DFT results

| compound | system | theory | remark | result |
|---|---|---|---|---|
| Si(100)-(2×1), with one Cl on each dimer atom | etch step (*Si)2(*SiCl)SiCl + HCl(g) → (*Si)(*SiCl)SiCl2 + *SiH (HCl breaking the Si-Si back bond; biaxially strained by +2%), 1.23 nm² cell | HSE06-D3(BJ)//r2SCAN+rVV10 with a ωB97M-V cluster correction | r2SCAN+rVV10 missed its lab check on barriers | activation energy E<sub>a</sub> with respect to the adsorbed reactant state 1.67 eV; relative TS energy (separated reactants = 0) 1.52 eV; back-reaction barrier 1.57 eV; overall activation barrier ΔE‡ (largest uphill difference between any state and a subsequent one) 1.67 eV |
| amorphous SiO<sub>2</sub> slab terminated by 4.1 F per nm² | reaction MoCl5 → MoCl4* + Cl*, 1.45 nm² cell | HSE06-D3(BJ)//r2SCAN+rVV10 | r2SCAN+rVV10 missed its lab check on barriers; one patch of a glass that a learned potential made; the slab has a lower form | reaction barrier from the adsorbed state 2.86 eV; E<sub>TS</sub> − E(separated reactants) 1.97 eV |